Calculated properties

full matrix elements in PBEsol, on HSE06's bands predicts that GeSi in R3̄m, no. 166 has a hole mobility μ_h (full matrix elements) of 1300 cm2/V·s.

full matrix elements in PBEsol, on HSE06's bands predicts that Sn₂K₂O₃ in I2₁3, no. 199 (carriers: holes) has a hole mobility μ_h (full matrix elements) of 210 cm2/V·s.

full matrix elements in PBEsol, on HSE06's bands predicts that 2H ε-gallium selenide has a hole mobility μ_h (full matrix elements) of 140 cm2/V·s.

full matrix elements in PBEsol, on HSE06's bands gives SnHfO₃ in R3̄, no. 148 (carriers: holes) a hole mobility μ_h (full matrix elements) of 91 cm2/V·s.

full matrix elements in PBEsol, on HSE06's bands predicts that BeCdTe₂ in P4̄m2, no. 115 (carriers: holes) has a hole mobility μ_h (full matrix elements) of 290 cm2/V·s.

full matrix elements in PBEsol, on HSE06's bands predicts that Bi2TeSe2 in P-3m1 (carriers: holes) has a hole mobility μ_h (full matrix elements) of 17 cm2/V·s.

full matrix elements in PBEsol, on HSE06's bands predicts that PdO₂ (palladium dioxide) in Pnnm, no. 58 has a hole mobility μ_h (full matrix elements) of 230 cm2/V·s.

full matrix elements in PBEsol, on HSE06's bands predicts that Al₂InSb₃ in Imm2, no. 44 has a hole mobility μ_h (full matrix elements) of 550 cm2/V·s.

full matrix elements in PBEsol, on HSE06's bands predicts that WS₂ (tungsten disulfide) in P6₃/mmc, no. 194 (carriers: holes) has a hole mobility μ_h (full matrix elements) of 1200 cm2/V·s.

full matrix elements in PBEsol, on HSE06's bands gives wurtzite boron arsenide in P6₃mc, no. 186 (carriers: holes) a hole mobility μ_h (full matrix elements) of 5600 cm2/V·s.

full matrix elements in PBEsol, on HSE06's bands predicts that AlGaAg₂O₄ in P3̄m1, no. 164 has a hole mobility μ_h (full matrix elements) of 10 cm2/V·s.

full matrix elements in PBEsol, on HSE06's bands predicts that Al₄InSb₅ in I4̄, no. 82 (carriers: holes) has a hole mobility μ_h (full matrix elements) of 480 cm2/V·s.